Crystal	Symmetry	Method	Volume [Å³/atom]
IrRu7	Fm-3m	MACE-MPA-0 (machine-learned potential)	14
monoclinic C12H10S2	No. 14	r²SCAN+D3(BJ)	11